{"formula": "barium zirconium oxide (BaZrO3)", "sg": "R-3", "xc": "DFT (r2SCAN)", "density ρ [g/cm³]": 5.60, "energy relative to the most stable decomposition products [meV atom⁻¹]": 126, "E_coh [eV atom⁻¹]": 6.72, "observed": "BaZrO3 (cubic perovskite, Pm-3m): density = 6.23 g/cm³ (theoretical density)"}
{"formula": "samarium zinc gallium antimonide (Sm16Zn7GaSb32)", "sg": "I-42m", "xc": "r²SCAN+rVV10", "remark": "4f moments left out", "net magnetization [μB/atom]": 0.00}
{"formula": "β-Al2TiO5", "xc": "r²SCAN+rVV10", "B0 [GPa]": 206}
{"formula": "niobium telluride (Nb3Te2)", "sg": "I4/mmm", "case": "scheme: MBD-FI, parts: layers", "xc": "HSE06 without dispersion (on r²SCAN+D4's structures)", "exfoliation energy (HSE06, no vdW correction) [meV/Å²]": 3.8}
{"formula": "tantalum chromium carbide (Ta2Cr2C3)", "sg": "R-3m", "xc": "DFT (r2SCAN)", "atomic volume [A^3/atom]": 11.1}
{"formula": "cobalt germanide (Co7Ge)", "sg": "Pmm2", "xc": "DFT (r2SCAN)", "atomic volume [A^3/atom]": 11.0}
{"formula": "barium zinc oxide (Ba2ZnO3)", "sg": "C2/c", "xc": "DFT (PBEsol)", "density ρ [g/cm³]": 6.33, "energy relative to the most stable decomposition products [meV atom⁻¹]": -32}
{"formula": "rock-salt MgSe", "sg": "Fm-3m", "xc": "the study of doping limits (r²SCAN+rVV10, against HSE06's band edges)", "n-type Fermi-level limit below EC [eV]": -0.31, "VBM-referenced Fermi energy at the hole-doping limit [eV]": -0.15, "min(n-type doping limit below CBM, p-type doping limit above VBM) [eV]": -0.31}
{"formula": "magnesium cadmium zinc oxide (MgCdZn2O4)", "sg": "I-42m", "xc": "DFT (r2SCAN)", "atomic volume [A^3/atom]": 12.8}
{"formula": "magnesium indium germanide (Mg3In2Ge3)", "sg": "Pnma", "xc": "DFT (PBEsol)", "atomic volume [A^3/atom]": 22.2}
{"formula": "erbium tungsten carbide (ErWC2)", "sg": "Pnma", "case": "(1 0 1) surface", "xc": "DFT (r2SCAN)", "meta-GGA (r2SCAN) adsorption energy for *H [eV]": -1.25}
{"formula": "NbAl2", "sg": "P63/mmc", "case": "(21-30) surface", "xc": "DFT (r2SCAN)", "surface energy γ [J/m²]": 1.59}